Task: estimate the r2SCAN meta-GGA result for the (112) face of Mn-Fe-Al compound MnFe<sub>3</sub>Al<sub>4</sub> (I4/mmm, no. 139).
Answer: surface energy γ 1.9 J m-2

Q: What does r²SCAN+U give for LiNi12IrO14 (R-3)?
A: The density is 7.24 g/cc and the ΔE vs. competing phases is 54 meV/atom.